- maslovite (PtBiTe), -0.5% equibiaxial strain in (001): DFT (PBE) density 11.46 g/cm^3, nearest-neighbor distance averaged over all atoms 2.779 Å, d_min(Bi–first shell) 2.819 Å, longest Bi bond length in the first coordination shell 3.016 Å, out-of-plane strain normal to (001) 0.442 %; vs experiment: unstrained PtBiTe (maslovite, Pa-3): density = 11.81 g/cm³
- trigonal Co4Cu3Al7 (space group P3m1, no. 156), uniaxial strain ε = -1.6% along [11-20]: DFT (PBE) lattice parameter along the a axis 2.751 Å, c-axis length 28.35 Å, density 5.561 g/cm^3, nearest-neighbor distance averaged over all atoms 2.472 Å, d_min(Al–first shell) 2.434 Å, longest Al bond length in the first coordination shell 2.854 Å
- rhombohedral SrV3O6 (space group R3m, no. 160): PBE+U ΔHf -2.28 eV per atom
- Au2Si (space group P63/mmc): PET-OMat-S (machine-learned potential) (remark: doubtful: it relaxed to a cell whose proportions differ from the given one's by over 8%) volume per atom 17.3 A^3/atom